Calculated properties

K2BrI in P4/mmm / PET-OMAD-S (machine-learned potential) / B_0 13 GPa
Fe3Co3S8 in R-3m / SevenNet-0 (machine-learned potential) / B_0 124 GPa
MnRuPtGa in F-43m / PET-OMat-S (machine-learned potential) / B_0 185 GPa
WO2 in R3m / PBE+D3(BJ) / B_0 110 GPa
LuScSi2O7 in C2 / PBEsol / B_0 157 GPa
Cd2SnS2Se in P3m1 / PET-OMAD-S (machine-learned potential) / B_0 29 GPa
MnHg2S3 in I-4m2 / PET-OMat-S+D3(BJ) (machine-learned potential) / B_0 57 GPa
CuCo2GaO4 in C2/m / PET-MAD-S 1.6 (machine-learned potential) / B_0 178 GPa
ZrSF2 in P4/mmm / PET-OMAD-S (machine-learned potential) / B_0 92 GPa
GeI2 in P42/mnm, lattice parameters set to SnI2 values / PBE / B_0 6 GPa
Ga3PAs2 in P3m1 / LDA / B_0 78 GPa
Ni2PCl in P3m1 / PET-OMat-S (machine-learned potential) / B_0 67 GPa